DFT results

[DFT-r2SCAN] ordered In0.75Ga0.125Al0.125Sb (R3m, rhombohedral): density = 5.423 g/cm³, mean distance to the nearest neighbour = 2.770 Å, lattice constant a = 4.566 Å, lattice constant c = 89.53 Å, mean distance from the Sb site to its 4 nearest neighbours = 2.797 Å
[DFT-r2SCAN] H1 Mg2 N1 (R-3m, rhombohedral): density = 2.054 g/cm³, mean distance to the nearest neighbour = 1.886 Å, lattice constant a = 3.255 Å, lattice constant c = 16.82 Å, mean distance from the N site to its 6 nearest neighbours = 2.127 Å
[DFT-r2SCAN] ordered GaP0.25As0.75 (P-4m2, tetragonal): density = 5.027 g/cm³, mean distance to the nearest neighbour = 2.422 Å, lattice constant a = 3.968 Å, lattice constant c = 11.22 Å, mean distance from the Ga site to its 4 nearest neighbours = 2.430 Å
[DFT-r2SCAN] Ca6 Hf1 O8 (Fm-3m, cubic): density = 4.199 g/cm³, mean distance to the nearest neighbour = 2.250 Å, lattice constant a = 9.529 Å, mean distance from the Hf site to its 6 nearest neighbours = 2.099 Å
[DFT-PBEsol] Hg1 Se5 Sn4 (I4/m, tetragonal): density = 6.953 g/cm³, mean distance to the nearest neighbour = 2.909 Å, lattice constant a = 9.356 Å, lattice constant c = 5.841 Å, mean distance from the Hg site to its 6 nearest neighbours = 2.971 Å
[DFT-r2SCAN] CrNi4 (I4/m) (remark: doubtful: a missing or small moment may come from starting with too little spin, or none): density = 9.082 g/cm³, mean distance to the nearest neighbour = 2.438 Å, lattice constant a = 5.521 Å, lattice constant c = 3.441 Å, mean distance from Ni to its 12 nearest neighbours = 2.458 Å
[DFT-r2SCAN] ordered LaCr2Si0.5Ge1.5C (I4mm, tetragonal): density = 6.713 g/cm³, mean distance to the nearest neighbour = 2.335 Å, lattice constant a = 5.723 Å, lattice constant c = 11.42 Å, mean distance from Si to its 14 nearest neighbours = 2.951 Å, mean distance from Ge to its 14 nearest neighbours = 2.973 Å
[DFT-r2SCAN] Mo1 Pt1 Rh1 W1 (Pmmm, orthorhombic): density = 16.07 g/cm³, mean distance to the nearest neighbour = 2.721 Å, lattice constant a = 3.845 Å, lattice constant b = 3.850 Å, lattice constant c = 4.033 Å, mean distance from the Rh site to its 12 nearest neighbours = 2.765 Å